First-principles data

According to DFT-r2SCAN, a Zn atom (bonded to 4 O; 3.22 Å from the defect) at interstitial H (charge -1; as a hydroxyl; nearest metals Ga at 2.5 Å, Ga at 2.7 Å, In at 2.8 Å, Ga at 3.2 Å and Zn at 3.2 Å) in amorphous InGaZnO4 (remark: such values missed their lab check; a learned potential made the glass; it may ionize in a larger cell; metals trap two of the electrons, and in HSE06 such forms are almost never as stable as charge +1; includes a lasting rearrangement of the glass) has a ⁶⁷Zn C_Q of 34.9 MHz and an EFG asymmetry parameter η of 0.74.

At the r²SCAN+rVV10 level, MoO$_{2}$Cl$_{2}$ on hydroxylated β-Ga$_{2}$O$_{3}$(010) carrying 5.8 on-top and 5.8 bridging OH groups per square nanometre (coverage 0.73 per nm², intact) (remark: not checked against measurements) shows an adsorption energy, negative when adsorption is favourable of -1.60 eV.

According to r²SCAN+rVV10, gadolinium-doped Hf$_{0.5}$Zr$_{0.5}$O$_{2}$, monoclinic P21/c polymorph, 6.25% cation-site substitution, 1.56% of O sites vacant as compensation (clamped to the polar phase's (001) plane at -1% biaxial strain, in its own lowest orientation, one quasi-random Hf15Zr15Gd2O63 cell) has a mean Bader net atomic charge on gadolinium of 2.19 e, a mean Bader net atomic charge on hafnium of 2.71 e, a mean Bader net atomic charge on zirconium of 2.67 e and a mean Bader net atomic charge on oxygen of -1.35 e.

According to LAK on r²SCAN geometries, an In atom (bonded to 5 O at 2.06 to 2.35 Å) in amorphous multicomponent oxide with In, Ga and Zn cations in a mole ratio of 3:1:1 (defect-free, quenched sample 2) (remark: such values missed their lab check, which had only other elements; a learned potential made the glass) has a nuclear quadrupole interaction constant C_Q(¹¹⁵In) of -258 MHz.